{"compound": "Tl2InGaBr4", "space_group": "P2/m", "method": "r2SCAN+rVV10", "Ga 4s PDOS per atom integrated over occupied states": 1.9, "occupied Ga 4s band center relative to the valence band maximum [eV]": -3.90, "Ga 4p PDOS per atom integrated over occupied states": 0.9, "Br 4p PDOS per atom integrated over occupied states": 5.3, "occupied Br 4p band center relative to the valence band maximum [eV]": -3.00}
{"compound": "BaGaWO₅", "space_group": "#15", "method": "r2SCAN+U", "W 5d PDOS per atom integrated over occupied states": 3.2, "occupied W 5d band center relative to the valence band maximum [eV]": -5.10, "O 2p PDOS per atom integrated over occupied states": 5.0, "occupied O 2p band center relative to the valence band maximum [eV]": -4.23}
{"compound": "K₂Cd(SeO₃)₂", "space_group": "#166", "method": "r2SCAN", "average Bader volume of K [Å3]": 19.0, "average Bader volume of Cd [Å3]": 14.4, "average Bader volume of Se [Å3]": 15.2, "average Bader volume of O [Å3]": 15.7}
{"compound": "NbCu3", "space_group": "Pmmn", "method": "r2SCAN", "average Bader volume of Nb [Å3]": 13.7, "average Bader volume of Cu [Å3]": 12.9}
{"compound": "YRhAl₄Ge₂", "space_group": "#166", "method": "r2SCAN", "shortest Rh–Al bond length [Å]": 2.50, "shortest Al–Ge bond length [Å]": 2.57, "shortest Y–Ge bond length [Å]": 2.94}
{"compound": "CaCu₅Al₂", "space_group": "#71", "method": "r2SCAN", "reflectance at 450 nm [%]": 60, "reflectance at 550 nm [%]": 81, "reflectance at 633 nm [%]": 86, "reflectance at 650 nm [%]": 86}
{"compound": "KTlHg₂Cl₆", "space_group": "#15", "method": "r2SCAN+rVV10", "K 3p PDOS per atom integrated over occupied states": 6.0, "occupied K 3p band center relative to the valence band maximum [eV]": -11.67, "Tl 6s PDOS per atom integrated over occupied states": 1.9, "occupied Tl 6s band center relative to the valence band maximum [eV]": -3.03, "Tl 6p PDOS per atom integrated over occupied states": 0.8, "Hg 5d PDOS per atom integrated over occupied states": 9.9}
{"compound": "C8H4N4O2Pb", "space_group": "C2221", "method": "r2SCAN+rVV10", "principal component of the electric field gradient at the lead site [×10²¹ V/m²]": 25.4, "ηQ(Pb)": 0.65, "principal component of the electric field gradient at the oxygen site [×10²¹ V/m²]": 9.75, "ηQ(O)": 0.92, "abs(CQ) for O [MHz]": 6.04, "highest O NQR frequency [MHz]": 1.62}
{"compound": "Cu₃ZnFe₄O₁₂", "space_group": "#204", "method": "r2SCAN+U", "wavelength of the dip in reflectivity [nm]": 560, "reflectance at the dip minimum [%]": 26}
{"compound": "Cs₃Sc₂NpS₆", "space_group": "#12", "method": "HSE06", "calculated VBM–CBM gap [eV]": 1.58}
{"compound": "Ba₂GaAsO", "space_group": "#11", "method": "r2SCAN+rVV10", "atomic volume [A^3/atom]": 26.9}
{"compound": "Mg₄MnO₅", "space_group": "#12", "method": "r2SCAN+U", "shortest Mg–O bond length [Å]": 2.08, "shortest Mn–O bond length [Å]": 2.17}
{"compound": "La₈CoNiRh₂", "space_group": "#65", "method": "r2SCAN", "wavelength of the dip in reflectivity [nm]": 450, "reflectance at the dip minimum [%]": 43}
{"compound": "MgTaPd₂", "space_group": "#123", "method": "r2SCAN", "remark": "metallic, and in good metals electrons carry most of the heat", "bulk-to-shear modulus ratio": 2.18, "vl [km s⁻¹]": 4.65, "transverse sound velocity [km s⁻¹]": 2.48, "vm [km s⁻¹]": 2.77, "Debye temperature TD [K]": 329, "lower limit of lattice thermal conductivity [W/m-K]": 0.85}
{"compound": "Ba₄LuMn₃O₁₂", "space_group": "#166", "method": "r2SCAN+U", "principal component of the electric field gradient at the lutetium site [×10²¹ V/m²]": 3.13, "ηQ(Lu)": 0.00, "abs(CQ) for Lu [MHz]": 264, "highest Lu NQR frequency [MHz]": 56.5}
{"compound": "LiSCN", "space_group": "#62", "method": "r2SCAN", "bulk modulus B0 [GPa]": 23}
{"compound": "Ca5Ag4Au", "space_group": "P4/mmm", "method": "r2SCAN", "absorptive part of the interband relative permittivity at 0.5 eV": 6.0, "absorptive part of the interband relative permittivity at 0.75 eV": 2.9, "absorptive part of the interband relative permittivity at 1 eV": 3.3, "absorptive part of the interband relative permittivity at 1.25 eV": 4.1, "absorptive part of the interband relative permittivity at 1.5 eV": 6.4, "absorptive part of the interband relative permittivity at 2 eV": 7.1}
{"compound": "Mg₂ZrSn", "space_group": "#123", "method": "r2SCAN", "absorptive part of the interband relative permittivity at 3 eV": 13, "absorptive part of the interband relative permittivity at 5 eV": 11}
{"compound": "C₁₆H₁₇ClN₂O₄", "space_group": "#2", "method": "r2SCAN+rVV10", "atomic volume [A^3/atom]": 9.4}
{"compound": "Bi₂In₃S₇", "space_group": "#36", "method": "r2SCAN+rVV10", "single-crystal elastic constant C11 [GPa]": 81.4, "single-crystal elastic constant C12 [GPa]": 41.2, "single-crystal elastic constant C13 [GPa]": 54.5, "single-crystal elastic constant C22 [GPa]": 75.5, "single-crystal elastic constant C23 [GPa]": 54.5, "single-crystal elastic constant C33 [GPa]": 94.8}
{"compound": "Rh₃BSb", "space_group": "#2", "system": "121Sb Mössbauer resonance", "method": "r2SCAN", "Sb IS vs. InSb [mm/s]": 1.90, "electric quadrupole interaction parameter eQV_zz for antimony [mm/s]": 5.96, "principal component of the electric field gradient at the antimony site [×10²¹ V/m²]": -13.6, "ηQ(Sb)": 0.20}
{"compound": "Pt6Ge2Si", "space_group": "P-62m", "method": "r2SCAN", "CIELAB lightness L*": 81, "a* value": -3, "CIELAB b* (+ yellow, − blue)": 4, "chroma in the CIE L*a*b* colour space": 5}
{"compound": "MgHf2In5", "space_group": "Pbam", "method": "r2SCAN", "Hf 5d partial density of states at the Fermi level per eV per Hf atom": 0.62, "In 5s partial density of states at the Fermi level per eV per In atom": 0.088, "In 5p partial density of states at the Fermi level per eV per In atom": 0.18}
{"compound": "Ba3Ag2Bi4", "space_group": "C2/m", "method": "r2SCAN+rVV10", "reflectance at 450 nm [%]": 48, "reflectance at 550 nm [%]": 44, "reflectance at 633 nm [%]": 42, "reflectance at 650 nm [%]": 41}